Calculated properties

bare Ru(0001), C6H6 adsorbed, 1.01 nm² cell by RPBE//r2SCAN+rVV10 (remark: not checked against measurements) -> molecular adsorption energy (negative if bound) -0.57 eV
a-Si3N4 with 4.3 NH2/nm² and 4.3 NH/nm², tetrakis(tert-butoxo)hafnium adsorbed on a full inhibitor layer of acetylacetone (enol) (bound by Hacac + NH2* → C5H7O2* + NH3; 3.4 per nm²), less one molecule per cell,, 1.16 nm² cell by optB88-vdW//r2SCAN+rVV10 (remark: not checked against measurements; crowded by its periodic images; one patch of a glass that a learned potential made; the slab has a lower form) -> molecular adsorption energy (negative if bound) -1.73 eV
amorphous HfO2 with 6.7 OH per nm², HfCl4 adsorbed on a full inhibitor layer of iodoethane (bound by EtI → C2H5* + I*; 1.7 per nm²), less one molecule per cell,, 1.19 nm² cell by r2SCAN+rVV10 (remark: not checked against measurements; includes a rearrangement of the surface; one patch of a glass that a learned potential made) -> molecular adsorption energy (negative if bound) -2.50 eV
bare W(110), tetrakis(dimethylamido)hafnium adsorbed on a full inhibitor layer of benzotriazole (bound by benzotriazole → C6H5N3*; 2.0 per nm²), less one molecule per cell,, 1.48 nm² cell by optB88-vdW//r2SCAN+rVV10 (remark: not checked against measurements) -> molecular adsorption energy (negative if bound) -1.83 eV
clean TiN(100) surface, MoOCl4 adsorbed on a full inhibitor layer of acetic acid (bound by AcOH → C2H3O2* + ½ H2; 5.6 per nm²), 1.78 nm² cell by r2SCAN+rVV10 (remark: not checked against measurements; the adsorbed precursor is ionized, so this holds only at about one per cell) -> molecular adsorption energy (negative if bound) -2.25 eV
amorphous SiO2 with 4.1 OH per 100 Å² of surface, tricarbonyl(2,3-dimethylbutadiene)ruthenium adsorbed on a full inhibitor layer of trimethoxy(propyl)silane (bound by Si(nPr)(OMe)3 + H* → SiC5H13O2* + CH4O; 2.8 per nm²), less one molecule per cell,, 1.45 nm² cell by optB88-vdW//r2SCAN+rVV10 (remark: not checked against measurements; one patch of a glass that a learned potential made; the slab has a lower form) -> molecular adsorption energy (negative if bound) -1.18 eV
Si(100)-(2×1), with one H on each dimer atom, carrying the product of MoO2Br2 → MoOBr2(H)* + O* (with what it took from the surface in brackets), H2 adsorbed, 1.18 nm² cell by r2SCAN+rVV10 (remark: not checked against measurements) -> molecular adsorption energy (negative if bound) -0.05 eV
amorphous Al2O3 with 7.2 OH per 100 Å² of surface, MoCl5 adsorbed on a full inhibitor layer of pyrrole (bound by pyrrole + OH* → C4H4N* + H2O; 2.7 per nm²), 1.11 nm² cell by rev-vdW-DF2//r2SCAN+rVV10 (remark: not checked against measurements; one patch of a glass that a learned potential made; the slab has a lower form) -> molecular adsorption energy (negative if bound) -1.24 eV